Crystal & Symmetry & System & Functional & Remark & Result \\
\hline
zinc blende carborundum & - & substitutional phosphorus on the silicon site next to a carbon vacancy, most favourable atomic arrangement for each defect charge & DD-r2SCAN & not checked against measurements & transition level above valence band (+1/0) 2.20 eV; pressure coefficient of the transition level's height above the valence band (+1/0) 1 meV/GPa; pressure coefficient of the transition level's depth below the conduction band (+1/0) -3 meV/GPa \\
monoclinic hafnium(IV) oxide & P21/c, no. 14 & substitutional manganese on the hafnium site, most favourable atomic arrangement for each defect charge & DD-r2SCAN & not checked against measurements & transition level above valence band (0/-1) 2.29 eV; pressure coefficient of the transition level's height above the valence band (0/-1) 35 meV/GPa; pressure coefficient of the transition level's depth below the conduction band (0/-1) -27 meV/GPa \\
β-trisilicon tetranitride & P63/m, no. 176 & substitutional scandium on the silicon site & HSE & less sure for a partly filled d or f shell; a charge may not be stable; the carriers may be the host's own; the host's gap may be too narrow; not checked against measurements & transition level above valence band (-1/-3) 5.72 eV; transition level below conduction band (-1/-3) 0.05 eV \\
ZrO2 & Pca21 & Ru on Zr's site & r2SCAN with HSE06 band edges & less sure for a partly filled d or f shell; the host's gap may be too narrow & transition level above valence band (-1/-2) 3.76 eV; transition level below conduction band (-1/-2) 1.74 eV; transition level above valence band (-2/-4) 4.41 eV; transition level below conduction band (-2/-4) 1.09 eV \\
germanium ad-atom on a single freestanding sheet of 2H-phase WSe2 & - & - & HSE & such values missed their lab check & transition level above valence band (+2/+1) -0.07 eV; transition level below conduction band (+2/+1) 2.14 eV; transition level relative to the vacuum level (+2/+1) -5.54 eV; transition level above valence band (+1/0) 0.64 eV; transition level below conduction band (+1/0) 1.44 eV; transition level relative to the vacuum level (+1/0) -4.84 eV \\
2H-moly disulfide & P63/mmc, no. 194 & aluminum in an interstitial position & r2SCAN+rVV10 with HSE06 band edges & a charge may not be stable; a lower state may be missing & transition level above valence band (+3/+2) 0.15 eV; transition level below conduction band (+3/+2) 1.33 eV \\
freestanding monolayer 2H-WS2 with CH3 at the S site & - & - & r2SCAN+rVV10 & the same atoms are lower as another defect; such values missed their lab check & transition level above valence band (+1/0) 1.06 eV; transition level below conduction band (+1/0) 0.92 eV; transition level relative to the vacuum level (+1/0) -4.89 eV; transition level above valence band (0/-1) 1.91 eV; transition level below conduction band (0/-1) 0.06 eV; transition level relative to the vacuum level (0/-1) -4.04 eV \\